Calculated properties

intermetallic Ni₂InSn in Cmcm by DFT (PBEsol) -> Debye temperature from elastic constants 247.3 K
Ga₅N₄P in Imm2 by PET-MAD-S 1.6 (machine-learned potential) -> Debye temperature from elastic constants 556.7 K
intermetallic MgYSn₂ in P4/mmm by HSE06 hybrid DFT -> Debye temperature from elastic constants 228.0 K
GdSH in P63/mmc by DFT (PBEsol) -> Debye temperature from elastic constants 425.2 K
BaAuSn₂Ge (barium gold tin germanide) in I4mm by SevenNet-l3i5 (machine-learned potential) -> Debye temperature from elastic constants 116.2 K
intermetallic Hf₂W in C2/m by DFT (PBEsol) -> Debye temperature from elastic constants 244.4 K
Ru2GaAl in P4/mmm by DFT (PBEsol) -> Debye temperature from elastic constants 484.4 K
GaAu2Sb in R-3m by DFT (PBEsol) -> Debye temperature from elastic constants 159.1 K
WSi₅C₆ in C222 by GFN1-xTB (tight binding) -> Debye temperature from elastic constants 614.4 K
Pt₄Te₄SSe₃ in Cm by rVV10 -> Debye temperature from elastic constants 202.7 K
Ti2ZnSn in I4/mmm by DFT (PBEsol) -> Debye temperature from elastic constants 399.1 K
Zr₂GaP (zirconium gallium phosphide) in R3̄m by DFT (PBEsol) -> Debye temperature from elastic constants 323.9 K